DFT results

otherwise H-terminated Si(001)-(2×1) with nonrebonded SB steps, reaction Br* + H* → HBr(g) (recombinative desorption) at two neighbouring atoms of a step's edge (Ge-Br and Ge-H), 4.73 nm² surface cell
functional: rev-vdW-DF2//r2SCAN+rVV10
remark: not checked against measurements; a state with two lone dangling bonds may have a lower, spin-polarized form; its electronic state is in doubt
reaction energy with products at infinite separation: 2.45 eV
desorption energy E$_{des}$ (gaseous product): 0.37 eV

the aqueous equilibrium [SnCl3(OH)(H2O)2] ⇌ [SnCl3(OH)2(H2O)]⁻ + H⁺
functional: ωB97M-V/SMD//B3LYP-D4 with 12 explicit outer waters plus a DLPNO-CCSD(T) correction found without them
remark: the same calculation in ωB97M-V/SMD missed its lab check; the method's mean absolute error on like measurements is 1.9 log units
pK_a at 25 °C: 5.4

Cl/Si(100)-(2×1) at one Cl per dimer atom, reaction B2H6 → B2H5* + H* (opening one of the surface's Si-Si bonds), at a gas pressure of 10 Pa, in a 1.18 nm² simulation cell
functional: transition-state theory on optB88-vdW//r2SCAN+rVV10
remark: r2SCAN+rVV10 missed its lab check on sticking probabilities; with estimated vibrations
log10 k$_{fwd}$ (k$_{fwd}$ in s⁻¹, adsorbed reactant) at 250 °C: -12.1

gaseous Ru(dmbd)⁻, doublet, anion of: (2,3-dimethylbutadiene)ruthenium
functional: ωB97X-D3(BJ)
smallest ruthenium–carbon internuclear separation (central atom to ligand): 2.051 Å
max. central atom-ligand distance d(Ru-C): 2.062 Å

3-layer stack of H-MoTe2 in AbA BcB CaC stacking, stacking sequence read from the bottom up, capital letters denote anions
functional: HSE06 on r2SCAN+rVV10 geometries
remark: not checked against measurements
mean on-site electrostatic potential of layer 2 with respect to that of layer 1 (layers labeled from the bottom): -43.0 mV
mean on-site electrostatic potential of layer 3 with respect to that of layer 2 (layers labeled from the bottom): -58.7 mV

methylated a-SiO$_{2}$ (SiOCH model) with 2.8 Si-CH$_{3}$ and 1.4 OH per nm², phenol adsorbed, 1.45 nm² supercell
functional: r2SCAN+rVV10
remark: one patch of a glass that a learned potential made; the slab may have a lower form
nearest-neighbour distance from the molecule's O to surface H: 1.91 Å
nearest-neighbour distance from the molecule's H to surface O: 2.01 Å
net Bader charge of the adsorbed molecule: 0.02 e

N_O in the Ru(0001)/a-Al$_{2}$O$_{3}$/Ru(0001) stack, in a-Al$_{2}$O$_{3}$, 8.4 Å from the outermost atomic plane of the electrode at interface 1, coordinated by 3 Al, 10.5×10¹³ cm⁻²
functional: LAK
remark: one site in one model; includes a wider rearrangement of the stack; a lone defect's would differ; not checked against measurements
formation energy with E$_{F}$ at the electrode Fermi level, relative to N$_{2}$ and O$_{2}$ molecules: 3.49 eV

splitting of surface-bound AlH(N(CH$_{3}$)$_{3}$) into surface-bound AlH and N(CH$_{3}$)$_{3}$ fragments on the Al-terminated (100) face of RuAl
functional: RPBE//rev-vdW-DF2
remark: this method puts whole depositions too far uphill
Δ$_{r}$E for separately adsorbed species: -0.23 eV

amorphous InGaZnO4, O atom (bonded to 2 Ga and 1 Zn; 2.69 Å from the defect) at interstitial H (charge -1; as H on metal; nearest metals Ga at 1.6 Å, Zn at 2.0 Å, Ga at 2.8 Å, In at 3.0 Å and Ga at 3.3 Å)
functional: LAK on r2SCAN geometries
remark: such values missed their lab check; a learned potential made the glass; usually not the lowest form at this charge; includes a lasting rearrangement of the glass
NQCC C_Q for ¹⁷O: 5.15 MHz

aqueous conversion of [Zn(C5H7O2)(OH)(H2O)3] (octahedral, singlet, ligand bound by 2 carbonyl O) to [Zn(C5H7O2)(OH)(H2O)] (tetrahedral, singlet, ligand bound by 2 carbonyl O), balanced by liquid water; ligand, in any protonation state: acetylacetonate
functional: r2SCAN-D4/SMD//B3LYP-D4 with no outer waters
remark: not checked against measurements
standard Gibbs free energy change at 25 °C: -9.6 kJ/mol

wurtzite-type ZnO with magnesium substituted on 33.3% of the cation sites, (0001) film, biaxial strain ε = 0%, one quasi-random cation arrangement in a Zn$_{32}$Mg$_{16}$O$_{48}$ cell
functional: PBEsol
remark: not checked against measurements
unit-cell dimension a: 3.245 Å
unit-cell edge c: 5.179 Å

wurtzite aluminum nitride, Zn substitutional on Al (Zn$_{Al}$), net spin moment: 2 μB for charge +1, 1 μB for charge 0
functional: DD-r2SCAN + one-dimensional multiphonon theory with HSE06 coupling
remark: such values missed their lab check badly, and real capture can be far faster
σ$_{p}$(T = 300 K) for direct multiphonon capture of a hole at a defect of charge 0: 6.7e-16 cm²